DFT results

With hybrid DFT (HSE06), we obtain for Al₁₆O₆₄Si₁₆Sr₇Zn (space group P1, #1) a calculated band gap of 5.76 eV. With DFT (r2SCAN), we obtain for Al₃Co₂Fe₃ (space group R3m, #160) a density of 6.60 g/cm³, an energy above competing phases of 112 meV/atom, a cohesive energy of 4.53 eV/atom and a states at Fermi level of 0.30 per eV per atom. Calculations on Cu2CoSiO5 (space group C2/m) with r2SCAN+U yield a bulk modulus of 126 GPa. Calculations on the (10-12) surface of RuIr2Si2 (space group P-3m1) with DFT (r2SCAN) yield a surface energy of 2.23 J/m2. With DFT (r2SCAN), we obtain for Cd₄MgO₅ (space group I4̄, #82) an elongation of the equilibrium shape of 1.01, a flatness of the equilibrium shape of 1, a share of the equilibrium shape on its main form of face of 62 %, a mean surface energy of the equilibrium shape of 1.03 J/m², a formation energy of a 5 nm particle of -1.377 eV per atom and a sphericity of the equilibrium shape of 0.914. With DFT (r2SCAN), we obtain for GaHf₃N₂ (space group P6₃/mmc, #194) a density of 12.47 g/cm³, an energy above competing phases of 51 meV/atom, a cohesive energy of 6.73 eV/atom and a states at Fermi level of 0.36 per eV per atom. Calculations on In₇O₂₈SbSi₈ (space group C2, #5) (wavelength: 310, thickness: 1000, diameter: 30, bias: 2, gap: own, bands: semilocal) with a photodiode's simulation (drift-diffusion, with r2SCANh's gap and AMSET on r2SCAN's bands) yield a photodiode bandwidth of 1.51 GHz, a quantum efficiency at 310 nm of 95 %, a bandwidth-efficiency product of 1.43 GHz and a saturation current density of 140.3 A/cm². With DFT (r2SCAN), we obtain for an interstitial He atom in Ni₂Si₂Zr (space group I4/mmm, #139) a binding energy of one added He atom of -3.62 eV, a volume that one added He atom takes up of 8.0 Å³ and a change of the cell's net moment with one He atom added of 0.00 μB. Calculations on AuCuS (space group Cmcm, #63) with DFT (r2SCAN) yield a net moment of 0.00 μB/atom. Calculations on the As₂Ca₂Cd (130) surface (space group Cmc2₁, #36) with r2SCAN+rVV10 yield an ionization energy of 3.64 eV. With DFT (r2SCAN), we obtain for Cs₃GaO₃ (space group C2/m, #12) a density of 5.24 g/cm³, an energy above competing phases of -84 meV/atom and a cohesive energy of 3.60 eV/atom. Calculations on K₆O₇Si₂ (space group P2₁/c, #14) with DFT (r2SCAN) yield a net moment of 0.00 μB/atom. With PBEsol+U+V (U and V by linear response), we obtain for NaSr2IrO6 (space group P21/c) (element: Ir) a largest moment of an atom by PBEsol+U+V of 0.71 μB. With DFT (r2SCAN), we obtain for the (010) surface of VW (space group Cmmm) a work function of 4.89 eV. Calculations on the As₂CaZn₂ (112̄0) surface (space group P3̄m1, #164) (atoms: as cut) with HSE06, as a correction to r2SCAN+rVV10 yield an ionisation energy by HSE06 of 3.99 eV and an electron affinity by HSE06 of 2.71 eV. With hybrid DFT (HSE06), we obtain for SiCCl3F3 (space group C2/m) a calculated least direct gap of 7.75 eV, a density of 1.44 g/cm³ and an energy above competing phases of 311 meV/atom.